{"compound": "dried a-SiO2 with strained, exposed Si atoms and 1.4 free OH groups per nm²", "system": "F atom (bonded to Si of the surface) of reacted BF3 (split into BF2 (on O) and F (on Si)), at a coverage of 0.69/nm²", "method": "PBEsol ΔSCF on r2SCAN+rVV10 geometries", "remark": "not checked against measurements; one small patch, and a learned potential made the glass; the surface is metastable, as it has a lower form; other products may be lower", "F 1s core-level shift with respect to B-bound F in gaseous BF3 [eV]": -2.09}
{"compound": "pristine (-111) facet of m-HfO2", "system": "F atom (bonded to Hf of the surface) of reacted ClF3 (split into ClF (on O) and 2 × F (on Hf)), at a coverage of 0.76/nm²", "method": "HSE06 ΔSCF on r2SCAN+rVV10 geometries", "remark": "not checked against measurements; other products may be lower", "ΔBE(F 1s) relative to the site-averaged value for F bonded to Cl in gas-phase ClF3 [eV]": -3.40}
{"compound": "amorphous Si3N4 bearing 4.3 NH2 groups and 4.3 NH groups per square nanometer", "system": "F atom (in C4F5; bonded to C; F-C 1.31 Å; one of 2 alike) of reacted hexafluorobutadiene (split into C4F5 (on N) and F (on Si)), at a coverage of 0.86/nm²", "method": "PBEsol ΔSCF on r2SCAN+rVV10 geometries", "remark": "not checked against measurements; one small patch, and a learned potential made the glass; the surface is metastable, as it has a lower form; other products may be lower", "F 1s binding energy shift vs. C-bonded F in gaseous C4F6 (F–C bond length 1.31 Å) [eV]": -2.30}
{"compound": "AlN(0001) with 0.75 ML NH2 and 0.25 ML NH3 together capping every top Al atom", "system": "F atom (in C4HF5; bonded to C; F-C 1.39 Å; one of 3 alike) of reacted hexafluorobutadiene (split into C4HF5 (with H from the slab, on N) and F (with no bond to the surface)), at a coverage of 1.00/nm²", "method": "PBEsol ΔSCF on r2SCAN+rVV10 geometries", "remark": "not checked against measurements; the slab has an unscreened polarization field; other products may be lower", "F 1s binding energy shift vs. C-bonded F in gaseous C4F6 (F–C bond length 1.31 Å) [eV]": -4.57}
{"compound": "bare Mo(110) slab", "system": "F atom (bonded to W) of intact adsorbed WF6, at a coverage of 0.89/nm²", "method": "PBEsol ΔSCF on r2SCAN+rVV10 geometries", "remark": "not checked against measurements; partly dissociated, with a bond stretched by over 18%; at best metastable, as a reacted form is lower", "F 1s CLS vs. W-bonded F in gas-phase WF6 (WF of the adsorbate-free surface added) [eV]": -5.02}
{"compound": "bare NiSi(010), in the setting Pnma, whose b is the shortest axis", "system": "F atom (bonded to Si of the surface; one of 2 alike) of reacted XeF2 (split into Xe (on Ni) and 2 × F (on Si)), coverage 0.89 per nm²", "method": "PBEsol ΔSCF on r2SCAN+rVV10 geometries", "remark": "not checked against measurements; the thin slab distorts; the surface is metastable, as it has a lower form; other products may be lower", "F 1s CLS vs. Xe-bonded F in gas-phase XeF2 (WF of the adsorbate-free surface added) [eV]": -1.67}
{"compound": "alpha-CaF2", "system": "H_i center, charge -1, atom: F with 4 Ca at 2.25 to 2.34 Å, 2.5 Å from the defect", "method": "HSE06 ΔSCF on r2SCAN geometries", "remark": "such values missed their lab check, which had only other elements", "F 1s core-level binding energy shift from the defect-free crystal [eV]": -0.64}
{"compound": "Si(100)-(2×1), with one H on each dimer atom", "system": "F atom (in C5H6F3O2; bonded to C; one of 3 alike) of reacted trifluoroacetylacetone (enol) (turned into C5H6F3O2 (with H from the slab, on Si)), coverage 0.85 per nm²", "method": "HSE06 ΔSCF on r2SCAN+rVV10 geometries", "remark": "not checked against measurements; other products may be lower", "core-level F 1s binding-energy shift (relative to F bonded to C in gaseous Htfac) [eV]": -1.72}